First-principles data

ZnFe8Hf3 in R3m, rhombohedral by r²SCAN (remark: metallic, and in good metals electrons carry most of the heat) -> bulk over shear modulus 1.98, longitudinal sound speed 4.78 km/s, transverse sound speed 2.63 km/s, mean sound speed 2.93 km/s, Debye temperature 362 K, minimum lattice thermal conductivity 0.96 W/(m K)
PtAg5 in P4/mmm by r²SCAN -> nearest neighbours (Pt–Ag) 2.84 Å, nearest neighbours (Ag–Ag) 2.86 Å